Computed values

| compound | space group | system | method | remark | result |
|---|---|---|---|---|---|
| YInTe2Cl2 | - | 2D sheet | GLLB-SC | - | hole eff. mass (directional harmonic avg.) 0.767 m_0 |
| AuScO2 | P6_3/mmc | (0001)-plane biaxial strain: -1.5% | GLLB-SC | - | hole eff. mass (directional harmonic avg.) 0.684 m_0 |
| SrTiGeO5 | P2_1/c | (001)-plane biaxial strain: -2.4% | GGA-PBEsol | - | hole eff. mass (directional harmonic avg.) 2.639 m_0; E(ε) − E(0) 10.40 meV per atom; avg. in-plane stress (+ = tension) -5.606 GPa |
| RbAgCl2 | P-3m1 | - | GGA-PBE | - | hole eff. mass (directional harmonic avg.) 1.654 m_0 |
| CsRbI2 | P4/mmm | - | GGA-PBE | doubtful | hole eff. mass (directional harmonic avg.) 1.083 m_0 |
| Sc4InN5 | R-3m | -0.5% strain applied along the [11-20] axis | LDA | doubtful: the gap is so narrow that the bands may be inverted | hole eff. mass (directional harmonic avg.) 0.377 m_0 |
| W2Se3Te | P3m1 | (0001) in-plane biaxial strain of +1%, no out-of-plane cell relaxation | optB88-vdW | - | hole eff. mass (directional harmonic avg.) 0.984 m_0; E(ε) − E(0) 2.754 meV per atom; avg. in-plane stress (+ = tension) 1.906 GPa |
| WMoSe3Te | - | 2D sheet, uniaxially strained in-plane by +1.5%, normal to a shortest lattice vector, remaining dimensions unchanged | GGA-PBEsol | - | hole eff. mass (directional harmonic avg.) 0.571 m_0; E(ε) − E(0) 2.425 meV per atom; uniaxial stress (tension positive) 1.640 N/m |